DFT results

Formula & Case & Theory & Density of states within about 0.2 eV of the Fermi energy [states/eV per atom] & Mean magnitude of the group velocity on the Fermi surface [10⁵ m/s] \\
\hline
L12 TiIr3 & +2% biaxial strain in the (111) plane, other dimensions held & optB88-vdW & 0.741 & 4.559 \\